{"compound": "Ru substituting for Ir at the Σ3 (111)[1-10] symmetric tilt grain boundary in CsCl-type IrAl", "system": "one solute atom per 0.62 nm²", "method": "r²SCAN", "remark": "not checked against measurements", "segregation energy from a substitutional site in bulk IrAl (negative if bound) (most stable site) [eV]": 0.64}